First-principles data

formula  symmetry  theory  result
Mg₃ZnCd₂Se₃Te₃  Cm, no. 8  PBEsol  polycrystalline longitudinal elastic wave velocity vl 3.739 km/s; shear sound speed (polycrystalline) 1.816 km/s; ΘD (elastic) 197.3 K
NaAlSe₂  I4̄2d, no. 122  revTPSS  me* 0.24 m0